Simulation summary

Al4CdO8Zn (F-43m, #216), ε = +4.5% along [110], all other strain components zero / PBE / average nearest-neighbor distance: 1.970 Å / minimum first-shell distance around O: 1.935 Å / longest O bond length in the first coordination shell: 2.135 Å
AsGaInSb (Pmm2, #25), +1.6% (100) biaxial strain, out-of-plane dimension fixed / PBEsol / average nearest-neighbor distance: 2.609 Å / minimum first-shell distance around Sb: 2.671 Å / longest Sb bond length in the first coordination shell: 2.800 Å